Computed values

Within vdW-DF-cx, ZrNbSi2Bi2 in No. 99 ([001] axis strained uniaxially by +1.2%) (remark: doubtful) is found to have an electronic DOS in a window of about ±0.2 eV centered on the Fermi energy of 0.304 states/eV per atom.
Within HSE06, In2CS in I-42d (+4.5% uniaxial strain along [110]) is found to have a lattice parameter a of 5.674 angstrom, a cell parameter along the c axis of 10.42 angstrom, a density ρ of 5.425 g cm⁻³, an average nearest-neighbor distance ⟨d_NN⟩ of 2.283 angstrom, a min. In–1NN distance of 2.172 angstrom and a maximum distance from In to its first-shell neighbors of 2.184 angstrom.
P4SeO7 in No. 2 was studied in PBEsol+D3(BJ), where its calculated direct band gap equals 3.294 eV.
Within PBEsol, Cr5NiSe8 in No. 10 (remark: doubtful) is found to have a total magnetic moment per atom of 0.99 μB per atom.
Within rVV10, Mn2CoS2O4 in No. 8 ([010] axis strained uniaxially by -1.6%) is found to have an electronic DOS in a window of about ±0.2 eV centered on the Fermi energy of 0.406 states/eV per atom, a near-E_F spin polarization of 77.57 %, a maximum atom-resolved spin moment of 2.573 μ_B, an energy relative to the unstrained structure of 0.793 meV atom⁻¹ and a σ (uniaxial, tension positive) of -1.804 GPa.
In4SnC2Se in No. 187 was studied in PBEsol, where its electronic DOS in a window of about ±0.2 eV centered on the Fermi energy equals 0.260 states/eV per atom.
In2CuSb in No. 38 was studied in HSE12s, where its mean magnitude of the group velocity on the Fermi surface equals 7.820 10⁵ m/s.
V2Ru in No. 164 was studied in HSE06, where its calculated band gap E_g equals 0.00 eV.
Within PET-OMat-S (machine-learned potential), rock-salt HfN in No. 225 (remark: without LO-TO splitting) is found to have an ω_max(Γ) of 475 cm-1.
Within HSE06+D3(BJ), C2Cl4N3P in No. 63 is found to have a mean atomic volume of 19.5 A^3/atom.
Within PBEsol, PbCd2SeTe2 in No. 8 is found to have a formation energy of -0.32 eV per atom.
Within PET-MAD-S 1.6 (machine-learned potential), CsRbH2 in No. 123 ((110) in-plane biaxial strain of +2.4%, no out-of-plane cell relaxation) is found to have an energy relative to the unstrained structure of 3.275 meV atom⁻¹ and a mean biaxial stress (tension positive) of 0.808 GPa.
Within HSE06+D3, Bi3InS6 in R3m is found to have a calculated direct band gap of 1.601 eV.
Cu2Ga2SSe3 in No. 1 was studied in PBEsol (remark: doubtful: the gap is so narrow that the bands may be inverted), where its hole effective mass m_h* harmonically averaged over directions equals 0.138 m0.
GaB4AsSb4 in Cm (-3.6% biaxial strain in the (001) plane, other dimensions held) was studied in mBEEF, where its electronic DOS in a window of about ±0.2 eV centered on the Fermi energy equals 0.051 states/eV per atom.
Within PBEsol+SOC, Hf5In4Al in P4/mmm is found to have an electronic DOS in a window of about ±0.2 eV centered on the Fermi energy of 0.729 states/eV per atom.